DFT results

r²SCAN run on tetragonal BaAgO2 (P42/mmc, No. 131), spin polarisation off finished: theoretical density = 6.58 g/cm³, cohesive energy Ec = 4.22 eV/atom, density of states at the Fermi energy = 0.096 per eV per atom
DD-r²SCANH with spin-orbit coupling run on rhombohedral RbNbO3 (R3m, No. 160) finished: calculated E_gap = 4.72 eV
r²SCAN run on orthorhombic Er2NiSn6 (Cmmm, No. 65) finished: enthalpy of formation = -0.46 eV/atom
PBEsol run on trigonal Li5Pt4 (P-3m1, No. 164) finished: calculated E_gap = 0.00 eV
r²SCAN run on orthorhombic CuAl3P2S2 (Pmn21, No. 31), temperature: 300 finished: largest eigenvalue of κ_lat (r2SCAN, phonon BTE, T = 300 K) = 10.62 W/(m·K), r2SCAN BTE phonon thermal conductivity κph in the direction of poorest heat conduction at 300 K = 7.94 W/(m·K), lattice thermal conductivity anisotropy ratio κ_max/κ_min at 300 K (BTE, r2SCAN) = 1.34, r2SCAN-BTE orientationally averaged lattice thermal conductivity at 300 K in the isotopically pure limit = 9.15 W/(m·K), average frequency-normalised phonon linewidth at 300 K (Boltzmann transport, r2SCAN) = 1.4 %, off-diagonal share of the lattice thermal conductivity at 300 K from r2SCAN Boltzmann transport = 2 %
PBEsol, from the optical spectrum run on tetragonal MgIr8 (I4/mmm, No. 139), wavelength: 633, thickness: 10 finished: plasma frequency of the conduction electrons = 4.02 eV
r²SCAN run on rhombohedral Hf5H3 (R-3m, No. 166) finished: net magnetization = 0.00 Bohr magnetons per atom
r²SCAN+rVV10 run on rhombohedral Li2CaTeI2 (R3m, No. 160) finished: theoretical density = 3.80 g/cm³, decomposition energy (negative if stable) = 32 meV atom⁻¹, cohesive energy Ec = 3.33 eV/atom